Simulation summary

| Crystal | Space group | System | Theory | Remark | Result |
|---|---|---|---|---|---|
| monoclinic hafnium oxide | - | complex of a Ca-for-Hf substitution and an interstitial Cu atom, charge -1, atom: Ca with 7 O at 2.27 to 2.37 Å and 1 Cu at 2.68 Å, part of the defect | PBEsol ΔSCF on r2SCAN geometries | such values missed their lab check, which had only other elements | Ca 2p BE shift referenced to the calcium-on-hafnium defect with charge -2 0.18 eV |
| alpha-alumina | R-3c | complex of a Ca-for-Al substitution and an Y-for-Al substitution, charge -1, atom: Ca with 6 O at 2.06 to 2.34 Å, part of the defect | r2SCAN ΔSCF | such values missed their lab check, which had only other elements | Ca 2p BE shift referenced to the calcium-on-aluminum defect with charge -1 0.08 eV; initial-state contribution to the Ca 2p core-level shift relative to substitutional Ca on the Al site in charge state -1 0.11 eV; final-state contribution to the Ca 2p core-level shift relative to Ca on the Al site in charge state -1 -0.03 eV |
| β-gallium oxide | - | complex of a Ca-for-Ga substitution and a Zr-for-Ga substitution, charge 0, on the Ga site with 6 O at 1.94 to 2.07 Å, atom: Ca with 6 O at 2.16 to 2.35 Å, part of the defect | r2SCAN ΔSCF | such values missed their lab check, which had only other elements | Ca 2p BE shift referenced to the calcium-on-gallium defect with charge -1 0.50 eV; initial-state contribution to the Ca 2p core-level shift relative to substitutional Ca on the Ga site in charge state -1 0.52 eV; final-state contribution to the Ca 2p core-level shift relative to Ca on the Ga site in charge state -1 -0.02 eV |
| w-aluminum nitride | - | complex of a Ca-for-Al substitution and a N vacancy, charge -2, atom: Ca with 4 N at 2.22 to 2.96 Å and 1 Al at 2.82 Å, part of the defect | r2SCAN ΔSCF | such values missed their lab check, which had only other elements | Ca 2p BE shift referenced to the calcium-on-aluminum defect with charge -1 -1.18 eV; initial-state contribution to the Ca 2p core-level shift relative to substitutional Ca on the Al site in charge state -1 -0.38 eV; final-state contribution to the Ca 2p core-level shift relative to Ca on the Al site in charge state -1 -0.80 eV |
| cubic calcium fluoride | Fm-3m | complex of an O-for-F substitution and an Y-for-Ca substitution, charge 0, atom: Ca with 1 O at 2.30 Å and 7 F at 2.36 to 2.43 Å, 2.3 Å from the defect | PBEsol ΔSCF on r2SCAN geometries | such values missed their lab check, which had only other elements | ΔBE(Ca 2p) vs. defect-free bulk -0.59 eV |